r2SCAN+rVV10 run on InP (110) surface, bare before adsorption, with 8.2 × 10¹⁴ Cl atoms/cm² adsorbed, 1.47 nm² cell (remark: a rebuilt layer, which a real surface needn't reach; from a provisional projection) finished: ICOHP_avg,before of retained P–In back bonds for surface P that ends up bonded to 1 added Cl = -5.07 eV, post-modification mean ICOHP of surviving back bonds to In at surface P bonded to 1 added Cl = -3.60 eV
r2SCAN+rVV10 run on HCl/In2O3(111) (bixbyite phase, coverage 0.6 nm⁻², clean starting surface), 1.78 nm² cell (remark: from a provisional projection) finished: ICOHP_avg,before of retained O–In back bonds for surface O that ends up bonded to 1 added H = -4.13 eV, post-modification mean ICOHP of surviving back bonds to In at surface O bonded to 1 added H = -2.62 eV